Computed values

Crystal, System, Method, Result
second transition state (TS2) in the mechanism by which HF cleaves the Si–Ge bond of SiH2(GeH3)-GeH3 (a cluster representing SiGe) in water, "2 further explicit waters, etchant at 1 mol/L, associative path; at this point: Si-Ge breaks and H transfer", ωB97M-V/SMD//B3LYP-D4, Si–Ge(leaving group) Wiberg bond index 0.49; partial charge on the central Si from IAO population analysis 0.76 e; IAO charge q(Ge) of the leaving atom -0.20 e
first TS in the Si-Ge bond-breaking reaction of HF2⁻(aq) with the SiGe model cluster SiH2(GeH3)-GeH3, "4 further explicit waters, etchant at 1 mol/L, associative path; at this point: Si-F forms and 2 H transfers", ωB97M-V/SMD//B3LYP-D4, Si–Ge(leaving group) Wiberg bond index 0.87; partial charge on the central Si from IAO population analysis 0.47 e; IAO charge q(Ge) of the leaving atom 0.09 e; forming-bond Si–F Wiberg index 0.17
transition state in the aqueous oxidation of the Si-Ge bond of Si(GeH3)3-GeH3 (a cluster model of SiGe) by H2O2 with HF, "3 further explicit waters, etchant at 1 mol/L, its parts already together, one-step oxidation; at this point: Si-O forms, Ge-O forms, Si-Ge breaks, O-O breaks and 4 H transfers", ωB97M-V/SMD//B3LYP-D4, Si–Ge(leaving group) Wiberg bond index 0.74; partial charge on the central Si from IAO population analysis 0.37 e; IAO charge q(Ge) of the leaving atom 0.22 e; forming-bond Si–O Wiberg index 0.43
TS2 for Si–Ge bond cleavage in SiF3-Ge(GeH3)3 (SiGe cluster model) by aqueous OH⁻, "3 further explicit waters, etchant at 1 mol/L, associative path; at this point: Si-Ge breaks", ωB97M-V/SMD//B3LYP-D4, Si–Ge(leaving group) Wiberg bond index 0.18; partial charge on the central Si from IAO population analysis 2.04 e; IAO charge q(Ge) of the leaving atom -0.40 e